Formula	Symmetry	System	Functional	Remark	Result
indium arsenide (InAs)	P6₃/mmc, no. 194	-	SCAN+rVV10	-	density of states within about 0.2 eV of the Fermi level 0.356 states/eV per atom; mean Fermi velocity 7.513 10⁵ m/s
PdAuAl₂ intermetallic	Fm-3m, no. 225	-	r²SCAN	-	density of states within about 0.4 eV of the Fermi level 0.201 states/eV per atom; energy relative to the P-3m1 structure -96.77 meV/atom
CrAsSiO	Pmmn, no. 59	↑↑↓↓	HSE06	-	net moment 0.00 μB/atom
Pd₈Ge₂Bi	C2/m, no. 12	-	r2SCAN+SOC	doubtful: it includes the strain energy of another functional's geometry	energy of formation -0.37 eV/atom
lithium lanthanum telluride (LiLaTe₂)	R-3m, no. 166	-	WC	-	volume 30.4 Å³/atom
magnesium zinc oxide (MgZn₃O₄)	Cm, no. 8	-	SevenNet-0+D3(BJ) (machine-learned potential)	-	energy of formation -1.80 eV/atom
NiCuAl4	C2/m	-	MACE-MPA-0 (machine-learned potential)	-	energy of formation -0.20 eV/atom
rubidium sodium bromide (Rb₂Na₃Br₅)	C2/m, no. 12	-	r²SCAN	-	lattice constant a 15.72 Å; lattice constant b 4.495 Å; lattice constant c 11.25 Å; density 3.265 g/cm³; mean distance to the nearest neighbour 2.999 Å; β of the conventional cell 125.1 °